Simulation summary

Q: What does r2SCAN+D3(BJ) give for In4SSeTe4 (Pm) (on the lattice of Sb4SSeTe4) (remark: doubtful: the gap is so narrow that the bands may be crossed or inverted)?
A: The theoretical smallest valence-to-conduction band gap at the same k-point is 0.335 eV.

Task: estimate the DFT (LDA) result for HfNiSi2 (P4/nmm).
Answer: ΔH$_f$ -0.7 eV/atom

Q: What does DFT-PBEsol give for rhombohedral ordered InP$_{0.6}$Sb$_{0.4}$ (R3m)?
A: The frequency of the lowest Γ-point optical mode (negative values denote imaginary frequencies) is 25.94 cm^-1.

Q: What does DD-RSH-CAM+SOC give for CsTlCu2Br3Cl (P1) (-2.4% biaxial strain in the (001) plane)?
A: The theoretical smallest valence-to-conduction band gap at the same k-point is 4.877 eV.

Task: estimate the WC result for rhombohedral ordered Mg$_{0.5}$Zn$_{0.5}$O (R3m) (+2% biaxial strain in the (0001) plane, other dimensions held) (remark: doubtful).
Answer: directional harmonic mean hole mass ⟨1/m$_h$*⟩⁻¹ 0.671 mₑ

Task: estimate the DFT-r2SCAN result for rhombohedral trizirconium tetranitride (R-3m).
Answer: ΔH$_f$ -1.8 eV/atom

Q: What does DFT-r2SCAN give for monoclinic BiCo$_2$K$_3$O$_6$ (C2/m) (remark: not the ground state)?
A: The atomic volume is 14 A^3/atom.

Task: estimate the DFT-r2SCAN result for tetragonal Hg$_2$CuBS$_4$ (I-4) (+1.5% uniaxial strain along [100], other dimensions held) (remark: without LO-TO splitting).
Answer: highest-frequency Γ mode without LO–TO splitting 587 cm^-1

Task: estimate the DFT-r2SCAN result for monoclinic Al$_5$N$_2$AsSb$_2$ (Cm).
Answer: electronic DOS in a window of about ±0.2 eV centered on the Fermi energy 0.100 states/eV per atom

Q: What does rVV10 give for trigonal WTaSSe$_3$ (P3m1)?
A: The atomic volume is 21 A^3/atom.

Task: estimate the DFT-r2SCAN result for hcp elemental magnesium (P6$_3$/mmc) (-3.6% uniaxial strain along [11-20], other dimensions held).
Answer: electronic DOS in a window of about ±0.2 eV centered on the Fermi energy 0.356 states/eV per atom, mean Fermi speed 9.329 10⁵ m/s, direction-averaged Drude plasma frequency 7.321 eV, directionally averaged resistivity–mean free path product 10.82 10⁻¹⁶ Ω m² and uniaxial normal stress (compression negative) -2.926 GPa

Task: estimate the DFT-r2SCAN result for In$_2$Ni$_3$Se$_2$ shandite.
Answer: frequency of the lowest Γ-point optical mode (negative values denote imaginary frequencies) 75.82 cm^-1

Q: What does DFT-r2SCAN give for cubic barium aluminum niobate (Fm-3m) (remark: doubtful)?
A: The average electron effective mass is 1.08 mₑ.

Task: estimate the MGGAC result for orthorhombic ZnCoLu (Imma) (on the lattice of ScCoZn).
Answer: electronic DOS in a window of about ±0.2 eV centered on the Fermi energy 0.519 states/eV per atom

Q: What does DFT-HSE06 give for orthorhombic AlTa$_5$ (Cmmm)?
A: The atomic volume is 18 A^3/atom.

Task: estimate the AM05 result for orthorhombic In$_3$GaAs$_2$Bi$_2$ (Pmm2) (on the lattice of In3GaAs2Sb2).
Answer: theoretical band gap 0.0 eV